Computed values

formula, symmetry, system, functional, electron affinity χ [eV]
monoclinic Ba6TeSe2S3, #12, "(71-2)-oriented surface, outermost layer Ba4TeSeS2 (out of Ba6TeSe2S3), subsurface Ba6TeSe2S3, from the bulk band edges", r2SCAN+rVV10, 2.40
orthorhombic Zn3CdO4, #31, "(110)-oriented surface, outermost layer CdO, subsurface ZnO, from the bulk band edges", DFT (r2SCAN), 4.98
tetragonal Ga2MgGeN4, #121, "(110)-oriented surface, outermost layer MgGeN2, subsurface N, from the bulk band edges", hybrid DFT (HSE06), 2.60
double perovskite MoMnBa2O6, #225, "(111)-oriented surface, outermost layer half a layer of Mn, subsurface BaO3, from the bulk band edges", r2SCAN+U, 1.91
MgBeSn2P4, I-4, "(101) surface, ending in half a plane of Mg over P, from the bulk band edges", hybrid DFT (HSE06), 3.28
tetragonal ZnMgCuF6, #102, "(101)-oriented surface, outermost layer F, subsurface Zn, F and F, from the bulk band edges", DFT (r2SCAN), 5.67
monoclinic GaCuTeSe, #9, "(110)-oriented surface, outermost layer Cu, subsurface Te, from the bulk band edges", hybrid DFT (HSE06), 3.79
rhombohedral CaRb4Br6, #167, "(01-12)-oriented surface, outermost layer half a layer of Rb, subsurface Br, from the bulk band edges", r2SCAN+rVV10, 0.32